Computed values

rev-vdW-DF2 gives MoCl5 on the bare molybdenum (110) surface (molecular adsorption, coverage 0.89 nm⁻²) (remark: at best metastable, as a reacted form is lower in r2SCAN+rVV10) a shortest adsorbate Mo–surface Mo bond length of 2.57 Å.
rev-vdW-DF2 predicts that Mo/N-terminated β-Mo2N(001) with adsorbed MoO2NCl has a shortest bond from adsorbate Mo to surface Mo of 2.68 Å, a shortest adsorbate-to-substrate Cl–Mo bond distance of 2.46 Å, a shortest adsorbate-to-substrate N–Mo bond distance of 1.92 Å, a shortest adsorbate-to-substrate O–Mo bond distance of 1.89 Å, a Mo-Cl bond length of the adsorbed species of 2.65 Å and a Mo-N bond length of the adsorbed species of 1.81 Å.